Computed values

Compound, Space group, System, measured, Theory, Remark, Result
monoclinic ZrBeAsP, "Cc, monoclinic", -, -, DFT (r2SCAN), -, density 4.80 g/cm³; cohesive energy 4.56 eV/atom; states at Fermi level 0.105 per eV per atom
rutile NbO2, -, no spin, "NbO2 (rutile type, P42/mnm): density 5.9 g/cm³; NbO2 (tetragonal, I41/a): cohesive energy 6.9272 eV per atom (0 K)", DFT (r2SCAN), -, density 5.87 g/cm³; cohesive energy 6.78 eV/atom; states at Fermi level 0.489 per eV per atom
tetragonal ThAl4C4, "I4/m, tetragonal", (130) surface plane, -, DFT (r2SCAN), "on (130), next to C and Th", energy of H2's fragments side by side in r2SCAN -0.87 eV
Cd4TeS3, I-42m, -, -, DD-r2SCANH with spin-orbit coupling, -, excess of the least direct gap over the band gap by DD-r2SCANH 0.00 eV